| compound | system | method | remark | result |
|---|---|---|---|---|
| 2×1 reconstruction of the clean Si(001) surface | reaction C2H4(g) → C2H4* (addition to dangling bonds; one C atom bonds to each site) at neighbouring atoms of two dimers in one row (bare Si and bare Si), 2.36 nm² cell | rev-vdW-DF2//r2SCAN+rVV10 | not checked against measurements; a state with two lone dangling bonds may have a lower, spin-polarized form | energy of reaction, from isolated reactants to product -1.82 eV |
| a free-standing (100) film of 6 cation layers cut from monoclinic (P21/c) HfO2 | with 3 H2O taken up on each face per 27 Å² cell | r2SCAN+rVV10 | not checked against measurements; some molecules are loosely bound and turn easily; sensitive to the arrangement of H; the k-mesh can miss a band edge | electron affinity (E_vac − bulk EC), higher-E_vac face 3.18 eV; electron affinity χ of the lower-E_vac face, referenced to the bulk conduction band minimum 1.95 eV |